DFT results

## aluminum nitride (AlN), substitutional Sn on the Al site (Sn_Al), charge 0, spin 1/2, about Cs symmetry, nucleus: N with 4 Al at 1.89 to 1.90 Å, 3.49 Å from the atom with the most spin
HSE06 results
remark: this charge is never the stable one
principal ¹⁴N hyperfine value (smallest in size): 6.53 MHz
principal ¹⁴N hyperfine value (middle in size): 6.58 MHz
principal ¹⁴N hyperfine value (largest in size): 8.10 MHz
core-polarization part of the isotropic ¹⁴N hyperfine coupling: -0.25 MHz